| formula | symmetry | functional | result |
|---|---|---|---|
| Cr1 N4 P2 | P2/c | r2SCAN+rVV10 | density 2.71 g/cm³; cohesive energy 4.76 eV/atom |
| Si1 Y3 | Pnma | r2SCAN meta-GGA | density 4.36 g/cm³; cohesive energy 4.76 eV/atom; states at Fermi level 0.405 per eV per atom |
| Al1 F1 O2 Sr1 | P1 | r2SCAN meta-GGA | density 3.83 g/cm³; cohesive energy 5.90 eV/atom |
| Ca1 Li1 P1 | P6_3mc | r2SCAN meta-GGA | density 2.28 g/cm³; energy above competing phases 19 meV/atom; cohesive energy 3.54 eV/atom |
| Al1 Bi1 Ga1 Li1 Mg1 Pb1 | Pm | r2SCAN meta-GGA | density 6.26 g/cm³; energy above competing phases 54 meV/atom; cohesive energy 2.69 eV/atom; states at Fermi level 0.22 per eV per atom |
| Ca1 Ru2 Se5 | P2_1 | r2SCAN meta-GGA | density 6.55 g/cm³; energy above competing phases 227 meV/atom; cohesive energy 4.16 eV/atom |
| Co1 O6 Sn1 Y2 | R-3m | r2SCAN+U+rVV10 | density 5.51 g/cm³; energy above competing phases 272 meV/atom |
| Mn1 Si4 Ti1 | F222 | r2SCAN meta-GGA | density 4.64 g/cm³; energy above competing phases 101 meV/atom; cohesive energy 4.72 eV/atom; states at Fermi level 0.21 per eV per atom |
| Mo1 O7 Rh1 Ta1 | C2 | r2SCAN+rVV10 | density 7.25 g/cm³; energy above competing phases 23 meV/atom; cohesive energy 6.17 eV/atom |
| Fe1 Ge1 Sc1 Se5 | Cmce | r2SCAN+rVV10 | density 4.53 g/cm³; energy above competing phases 58 meV/atom; cohesive energy 4.13 eV/atom |
| Al12 Na9 Ni7 O36 | Amm2 | r2SCAN meta-GGA | density 3.80 g/cm³; energy above competing phases 60 meV/atom; cohesive energy 5.17 eV/atom |
| Fe1 Mn2 Zn1 | P4/mmm | r2SCAN meta-GGA | density 7.04 g/cm³; energy above competing phases 90 meV/atom; cohesive energy 3.13 eV/atom; states at Fermi level 0.36 per eV per atom |
| O1-NiO2 | P-3m1 | r2SCAN+U+rVV10 | density 5.21 g/cm³ |
| Ta4B3 | Pmmn | r2SCAN meta-GGA | density 14.67 g/cm³; energy above competing phases 14 meV/atom; cohesive energy 7.97 eV/atom; states at Fermi level 0.22 per eV per atom |
| Pt3 Si1 Y2 | R-3m | r2SCAN meta-GGA | density 12.17 g/cm³; energy above competing phases 109 meV/atom; cohesive energy 6.19 eV/atom; states at Fermi level 0.34 per eV per atom |
| Ba1 Bi2 Cd1 In1 | P6_3/mmc | r2SCAN+rVV10 | density 7.27 g/cm³; energy above competing phases 12 meV/atom; cohesive energy 2.79 eV/atom; states at Fermi level 0.02 per eV per atom |